{"formula": "cubic PtAl2", "sg": "Fm-3m, no. 225", "case": "fluorite phase, relaxed tensile test along [111], constant confining pressure of 4 GPa, σ and ε referenced to the hydrostatically compressed crystal", "xc": "r2SCAN", "remark": "past the first instability in r2SCAN", "volume change at 15% tensile strain [%]": 3.0, "volume change at 17.5% tensile strain [%]": 3.4, "volume change at 20% tensile strain [%]": 3.9, "volume change at 22.5% tensile strain [%]": 4.7, "volume change at 25% tensile strain [%]": 5.5, "volume change at 27.5% tensile strain [%]": 6.5}
{"formula": "trigonal Ni2Al3", "sg": "P-3m1, no. 164", "case": "D5₁₃ lattice, pulled along [2-1-10], other five stress components held at zero", "xc": "r2SCAN", "remark": "past the first instability in r2SCAN", "volume change at 17.5% tensile strain [%]": 11.8, "volume change at 20% tensile strain [%]": 13.6, "volume change at 22.5% tensile strain [%]": 15.3, "volume change at 25% tensile strain [%]": 17.2, "volume change at 27.5% tensile strain [%]": 18.9}
{"formula": "Mo", "sg": "Im-3m, no. 229", "case": "ordered alloy with Pb on 1 of 16 Mo sites, Mo15Pb (Pm-3m), neutral cell, [100] uniaxial tension with lateral and shear stresses relaxed", "xc": "r2SCAN", "volume change at 1% tensile strain [%]": 0.4, "volume change at 2.5% tensile strain [%]": 1.0, "volume change at 5% tensile strain [%]": 2.0, "volume change at 7.5% tensile strain [%]": 2.9, "volume change at 10% tensile strain [%]": 3.6, "volume change at 12.5% tensile strain [%]": 4.1}
{"formula": "Ge", "sg": "Fd-3m, no. 227", "case": "ordered alloy with In on 1 of 16 Ge sites, cell formula Ge15In, SG F-43m, charge 0, shear plane (111), shear direction [11-2], other σ_ij = 0", "xc": "r2SCAN", "shear-induced dilatation at 1.4% shear strain [%]": 0.0, "shear-induced dilatation at 3.5% shear strain [%]": 0.0, "shear-induced dilatation at 7% shear strain [%]": 0.0, "shear-induced dilatation at 10.5% shear strain [%]": -0.2, "shear-induced dilatation at 14% shear strain [%]": -0.3, "shear-induced dilatation at 17.5% shear strain [%]": -0.4}
{"formula": "cubic RhAl", "sg": "Pm-3m, no. 221", "case": "under uniaxial tension along [100], all other stress components relaxed", "xc": "r2SCAN", "remark": "past the first instability in r2SCAN", "volume change at 27.5% tensile strain [%]": 9.1, "volume change at 30% tensile strain [%]": 10.1, "volume change at 32.5% tensile strain [%]": 11.0, "volume change at 35% tensile strain [%]": 12.2, "volume change at 37.5% tensile strain [%]": 13.4, "volume change at 40% tensile strain [%]": 14.6}
{"formula": "cubic KTaO3", "sg": "Pm-3m, no. 221", "case": "cubic perovskite structure, stretched along [111] with the remaining stresses relaxed to zero", "xc": "r2SCAN", "remark": "run without spin, though a magnetic state lies lower at the highest stress; past the first instability in r2SCAN", "volume change at 1% tensile strain [%]": 0.4, "volume change at 2.5% tensile strain [%]": 1.1, "volume change at 5% tensile strain [%]": 2.2, "volume change at 7.5% tensile strain [%]": 3.3, "volume change at 10% tensile strain [%]": 4.5, "volume change at 12.5% tensile strain [%]": 5.6}
{"formula": "In", "sg": "I4/mmm", "case": "body-centred tetragonal structure, in shear on (011) along [1-11], other stresses relaxed", "xc": "r2SCAN", "remark": "in r2SCAN the structure is unstable, or nearly so, even before it's strained", "shear-induced dilatation at 7.9% shear strain [%]": 0.4, "shear-induced dilatation at 8.8% shear strain [%]": 0.5, "shear-induced dilatation at 10.5% shear strain [%]": 0.8}
{"formula": "orthorhombic HfO2", "sg": "Pca21, no. 29", "case": "polar orthorhombic structure with a > c > b, pulled along [100], all other stress components relaxed to zero", "xc": "r2SCAN", "volume change at 1% tensile strain [%]": 0.5, "volume change at 2.5% tensile strain [%]": 1.4, "volume change at 3.8% tensile strain [%]": 2.3, "volume change at 4.4% tensile strain [%]": 2.8, "volume change at 5% tensile strain [%]": 3.5}
{"formula": "hexagonal BeO", "sg": "P63mc, no. 186", "case": "wurtzite phase, under uniaxial tensile stress in the [2-1-10] direction", "xc": "r2SCAN", "remark": "past the first instability in r2SCAN", "volume change at 22.5% tensile strain [%]": 10.7, "volume change at 25% tensile strain [%]": 11.5, "volume change at 27.5% tensile strain [%]": 12.2, "volume change at 30% tensile strain [%]": 12.7, "volume change at 32.5% tensile strain [%]": 13.1}
{"formula": "Cu", "sg": "Fm-3m, no. 225", "case": "ordered alloy with Si on 1 of 16 Cu sites, Cu15Si (neutral, Im-3m), loaded in tension along [110] with the transverse and shear stresses relaxed", "xc": "r2SCAN", "volume change at 1% tensile strain [%]": 0.3, "volume change at 2.5% tensile strain [%]": 0.7, "volume change at 5% tensile strain [%]": 1.2, "volume change at 6.2% tensile strain [%]": 1.3, "volume change at 6.9% tensile strain [%]": 1.4, "volume change at 7.5% tensile strain [%]": 1.4}
{"formula": "hexagonal InN", "sg": "P63mc, no. 186", "case": "wurtzite-type, sheared along [1-100] on (0001) with the remaining stresses relaxed to zero", "xc": "r2SCAN", "shear-induced dilatation at 36.8% shear strain [%]": -5.6, "shear-induced dilatation at 38.5% shear strain [%]": -6.2}
{"formula": "TaSi2", "sg": "P6222", "case": "C40 structure, in shear on (0001) along [-12-10], other stresses relaxed", "xc": "r2SCAN", "shear-induced dilatation at 24.5% shear strain [%]": 2.3}
{"formula": "rhombohedral Ga2O3", "sg": "R-3c, no. 167", "case": "α-Al2O3 structure type, tensile axis ∥ [0001], other σ_ij = 0", "xc": "r2SCAN", "volume change at 1% tensile strain [%]": 0.6, "volume change at 2.5% tensile strain [%]": 1.4, "volume change at 5% tensile strain [%]": 2.8, "volume change at 7.5% tensile strain [%]": 4.3, "volume change at 10% tensile strain [%]": 5.8}
{"formula": "cubic HfN", "sg": "Fm-3m, no. 225", "case": "under uniaxial tension along [110], all other stress components relaxed", "xc": "r2SCAN", "volume change at 1% tensile strain [%]": 0.4, "volume change at 2.5% tensile strain [%]": 1.1, "volume change at 5% tensile strain [%]": 2.2, "volume change at 7.5% tensile strain [%]": 3.4, "volume change at 10% tensile strain [%]": 4.7, "volume change at 12.5% tensile strain [%]": 6.0}
{"formula": "cubic BaF2", "sg": "Fm-3m, no. 225", "case": "CaF2-type, under uniaxial tensile stress along [100]", "xc": "r2SCAN", "volume change at 1% tensile strain [%]": 0.3, "volume change at 2.5% tensile strain [%]": 0.9, "volume change at 5% tensile strain [%]": 1.8, "volume change at 7.5% tensile strain [%]": 2.6, "volume change at 10% tensile strain [%]": 3.5, "volume change at 12.5% tensile strain [%]": 4.5}
{"formula": "AlAs", "sg": "F-43m", "case": "in shear on (110) along [1-10], other stresses relaxed", "xc": "r2SCAN", "shear-induced dilatation at 21% shear strain [%]": -1.5, "shear-induced dilatation at 24.5% shear strain [%]": -2.1, "shear-induced dilatation at 28% shear strain [%]": -2.8, "shear-induced dilatation at 31.5% shear strain [%]": -3.7, "shear-induced dilatation at 35% shear strain [%]": -4.6, "shear-induced dilatation at 38.5% shear strain [%]": -5.8}
{"formula": "cubic GaAs", "sg": "F-43m, no. 216", "case": "under (111)[1-10] shear, all other stress components relaxed", "xc": "r2SCAN", "shear-induced dilatation at 21% shear strain [%]": -0.7, "shear-induced dilatation at 24.5% shear strain [%]": -1.1, "shear-induced dilatation at 28% shear strain [%]": -1.6, "shear-induced dilatation at 31.5% shear strain [%]": -2.3, "shear-induced dilatation at 35% shear strain [%]": -3.1, "shear-induced dilatation at 38.5% shear strain [%]": -4.0}
{"formula": "GaSb", "sg": "F-43m", "case": "in tension along [221], other stresses relaxed", "xc": "r2SCAN", "volume change at 15% tensile strain [%]": 8.9, "volume change at 17.5% tensile strain [%]": 10.2, "volume change at 20% tensile strain [%]": 11.5, "volume change at 21.2% tensile strain [%]": 11.9, "volume change at 22.5% tensile strain [%]": 13.7}
{"formula": "cubic Ni", "sg": "Fm-3m, no. 225", "case": "under uniaxial tension along [111], all other stress components relaxed", "xc": "PBEsol", "remark": "past the first instability in PBEsol", "volume change at 15% tensile strain [%]": 10.0, "volume change at 17.5% tensile strain [%]": 11.8, "volume change at 20% tensile strain [%]": 13.7, "volume change at 22.5% tensile strain [%]": 15.6, "volume change at 25% tensile strain [%]": 17.6, "volume change at 27.5% tensile strain [%]": 19.5}
{"formula": "ZnS", "sg": "F-43m", "case": "in tension along [100], other stresses relaxed", "xc": "r2SCAN", "remark": "past the first instability in r2SCAN", "volume change at 32.5% tensile strain [%]": 13.6, "volume change at 35% tensile strain [%]": 15.2, "volume change at 37.5% tensile strain [%]": 17.0, "volume change at 40% tensile strain [%]": 18.8, "volume change at 42.5% tensile strain [%]": 20.5, "volume change at 45% tensile strain [%]": 22.4}
{"formula": "TiAl", "sg": "P4/mmm", "case": "L10 structure, in compression along [001], other stresses relaxed", "xc": "r2SCAN", "change in volume when compressed to 0.8% strain [%]": -0.3, "change in volume when compressed to 2% strain [%]": -0.7, "change in volume when compressed to 4% strain [%]": -1.3, "change in volume when compressed to 6% strain [%]": -1.8, "change in volume when compressed to 8% strain [%]": -2.2, "change in volume when compressed to 10% strain [%]": -2.6}
{"formula": "TaAl3", "sg": "I4/mmm", "case": "D022 structure, in biaxial tension in (001), equal strains in the plane, free along its normal", "xc": "r2SCAN", "relative volume change at 12% biaxial strain [%]": 18.0, "relative volume change at 14% biaxial strain [%]": 20.1, "relative volume change at 15% biaxial strain [%]": 20.2, "relative volume change at 16% biaxial strain [%]": 20.0}
{"formula": "W", "sg": "Im-3m, no. 229", "case": "ordered alloy with Ca on 1 of 16 W sites, W15Ca (Pm-3m), neutral cell, [100] uniaxial tension with lateral and shear stresses relaxed", "xc": "r2SCAN", "volume change at 1% tensile strain [%]": 0.4, "volume change at 2.5% tensile strain [%]": 1.1, "volume change at 5% tensile strain [%]": 2.2, "volume change at 7.5% tensile strain [%]": 3.2, "volume change at 10% tensile strain [%]": 4.1, "volume change at 12.5% tensile strain [%]": 4.8}
{"formula": "tetragonal SiO2", "sg": "P41212, no. 92", "case": "α-cristobalite structure, tension along [001] under uniaxial stress", "xc": "r2SCAN", "remark": "past the first instability in r2SCAN", "volume change at 16.2% tensile strain [%]": 20.6, "volume change at 17.5% tensile strain [%]": 20.8, "volume change at 20% tensile strain [%]": 21.1, "volume change at 22.5% tensile strain [%]": 21.4, "volume change at 25% tensile strain [%]": 21.9, "volume change at 27.5% tensile strain [%]": 22.3}